Task: estimate the r2SCAN result for the (110) surface of cubic MoSrO3.
Answer: surface energy 1.43 J/m^2

Task: estimate the r2SCAN result for the (100) surface of half-Heusler SnNiTh (no spin).
Answer: surface energy 1.29 J/m^2

Q: What does r²SCAN+rVV10 give for the (102) surface of chalcopyrite AlCuS2?
A: The surface energy is 0.86 J/m^2.

Q: What does r²SCAN+rVV10 give for the (110) surface of AsTe (space group No. 225)?
A: The surface energy is 0.50 J/m^2.

Q: What does r2SCAN give for the (100) surface of intermetallic Y4PtIn (space group No. 216)?
A: The surface energy is 1.25 J/m^2.

Task: estimate the r²SCAN+rVV10 result for the (001) surface of PbCl2-type ThS2 (space group No. 62).
Answer: surface energy 0.87 J/m^2

Q: What does PBEsol give for the (111) surface of YCuSb2 (yttrium copper antimonide) (space group No. 129)?
A: The surface energy is 0.91 J/m^2.

Q: What does r2SCAN give for the (10-1) surface of Fe4GeAs3 (space group Pm)?
A: The surface energy is 1.08 J/m^2.